Calculated properties

PtCo₄W (space group #216) by PBEsol => net magnetic moment μ 0.43 μ_B/atom
BiHfSb (space group #28), 2/2 SL by PET-MAD-S 1.6 (machine-learned potential) => volume per atom 25.7 Å³ per atom
ordered Mg₀.₇₅Zn₀.₂₅S (space group #215) by PBEsol+D3 => formation energy -1.32 eV per atom
Cu₃CoCd₂Mg₂ (space group #99), 1/1 SL by LDA => Debye temperature derived from elastic moduli 300.9 K
Cu₂GeS₃ (space group #44) by PET-OMAD-S (machine-learned potential) => volume per atom 17.9 Å³ per atom
Ni5CuSb2 (space group R-3m) by r²SCAN+rVV10 => formation energy -0.08 eV per atom
ZrTaC2 (space group P-3m1), 3 + 3 superlattice by PBEsol => volume per atom 11.8 Å³ per atom
TiNbIr2SiGe (space group P-6m2), 2 + 2 superlattice by HSE06 (remark: doubtful: the cell's symmetry or starting geometry may have kept it from a lower structure) => D(E) averaged from about 0.4 eV below to about 0.4 eV above EF 0.406 states/eV per atom
BaHgGe (space group P63/mmc) by PBEsol => D(E) averaged from about 0.4 eV below to about 0.4 eV above EF 0.352 states/eV per atom
SnZrHf₂S₇Te (space group #6), 2/2 SL by r²SCAN+D3(BJ) => D(E) averaged from about 0.4 eV below to about 0.4 eV above EF 0.083 states/eV per atom
AgPdRhZr (space group #47) by LDA (remark: doubtful: it includes the strain energy of another functional's geometry) => formation energy -0.60 eV per atom
ordered HfNbCSe₀.₅S₀.₅ (space group #187), 1/1 SL by mBEEF => formation energy -1.04 eV per atom
CuNaBrI (space group #156) by HSE06 => conduction-band effective mass 0.27 m_0
Sc2Zr3Ti3P4 (space group Pmm2), 1 + 1 superlattice by OFR2 => D(E) averaged from about 0.4 eV below to about 0.4 eV above EF 0.712 states/eV per atom
Ni5CuIn2 (space group R-3m) by r²SCAN-L => D(E) averaged from about 0.4 eV below to about 0.4 eV above EF 0.800 states/eV per atom
CaSb₂O₄ (space group #12) by MACE-MPA-0 (machine-learned potential) (remark: doubtful: it relaxed to a cell whose proportions differ from the given one's by over 8%) => volume per atom 17.9 Å³ per atom